Computed values

1. tetragonal KCuC2 (space group P42/mmc): PET-OMat-S (machine-learned potential) wavenumber of the lowest-lying optical phonon at the Brillouin zone centre (negative if imaginary) -45.60 1/cm
2. cubic LiMoOsGa (space group F-43m), at the lattice parameters of LiMoOsAl: PBEsol wavenumber of the lowest-lying optical phonon at the Brillouin zone centre (negative if imaginary) 181.1 1/cm